DFT results

HSE06 (relaxed in HSE06) gives substitutional F at the O site in amorphous InGaZnO₄ quenched at 270 K/ps (O site originally coordinated by Ga (1.84 Å), two Zn (2.05 and 2.18 Å) and In (2.14 Å)) (remark: a learned potential made the glass; not checked against measurements; one site in one model) a Fermi level, counted upwards from the conduction band minimum, at which the ion takes two electrons and parts into a neutral O vacancy and a distant ion (charge +1) of 0.34 eV.
HISS gives F occupying the oxygen site in amorphous 5:1:6 In-Ga-Zn oxide (site average) (remark: a learned potential made the glass; not checked against measurements; some of the neutral vacancies are shallow in r2SCAN, and may ionise in a larger cell) a Fermi level, counted upwards from the conduction band minimum, at which the ion takes two electrons and parts into a neutral O vacancy and a distant ion (charge +1) of 0.30 eV.
HSE06 (relaxed in HSE06) predicts that Cl on O's site in amorphous Ga-Zn oxide (Ga:Zn = 1:1) (mean over sites) (remark: a learned potential made the glass; not checked against measurements) has a Fermi level, counted upwards from the conduction band minimum, at which the ion takes two electrons and parts into a neutral O vacancy and a distant ion (charge +1) of 0.03 eV.
HSE06 gives one F atom replacing one O atom in amorphous In-Ga oxide (In:Ga atomic ratio 2:1) (O site coordinated by two Ga (1.85, 2.23 Å) and two In (2.17, 2.18 Å) in the pristine host) (remark: a learned potential made the glass; not checked against measurements; one site in one model) a Fermi level, counted upwards from the conduction band minimum, at which the ion takes two electrons and parts into a neutral O vacancy and a distant ion (charge +1) of 0.81 eV.
r2SCAN predicts that one F atom replacing one O atom in amorphous In-Zn oxide (In:Zn atomic ratio 2:1) (substituting an O whose pristine bonds were Zn 1.87 Å, In 2.04 Å, Zn 2.05 Å) (remark: a learned potential made the glass; not checked against measurements; one site in one model; a lower form exists) has a Fermi level, counted upwards from the conduction band minimum, at which the ion takes two electrons and parts into a neutral O vacancy and a distant ion (charge +1) of 0.95 eV.
r2SCAN predicts that Cl occupying the oxygen site in amorphous 1:1:4 In-Ga-Zn oxide (on a threefold-coordinated O site with Ga (1.85, 1.85 Å) and Zn (1.92 Å) neighbors in the pristine host) (remark: a learned potential made the glass; not checked against measurements; one site in one model) has a Fermi level, counted upwards from the conduction band minimum, at which the ion takes two electrons and parts into a neutral O vacancy and a distant ion (charge +1) of 0.30 eV.
HSE06 gives one Cl atom replacing one O atom in amorphous Ga-Zn oxide (Ga:Zn atomic ratio 5:1) (in place of an O atom that had three Ga nearest neighbors at 1.84, 1.92 and 1.96 Å) (remark: a learned potential made the glass; not checked against measurements; one site in one model) a Fermi level, counted upwards from the conduction band minimum, at which the ion takes two electrons and parts into a neutral O vacancy and a distant ion (charge +1) of 0.16 eV.
DD-PBE0 predicts that F occupying the oxygen site in amorphous 5:1:3 In-Ga-Zn oxide (where the host O had one 1.88 Å bond to Ga and three bonds to In of 2.16, 2.18 and 2.23 Å) (remark: a learned potential made the glass; not checked against measurements; one site in one model) has a Fermi level, counted upwards from the conduction band minimum, at which the ion takes two electrons and parts into a neutral O vacancy and a distant ion (charge +1) of 0.73 eV.
HSE06 gives F on O's site in amorphous In-Ga oxide (In:Ga = 3:1) (at an O site originally bonded to Ga at 1.93 Å, Ga at 1.93 Å, In at 2.13 Å) (remark: a learned potential made the glass; not checked against measurements; one site in one model) a Fermi level, counted upwards from the conduction band minimum, at which the ion takes two electrons and parts into a neutral O vacancy and a distant ion (charge +1) of 0.80 eV.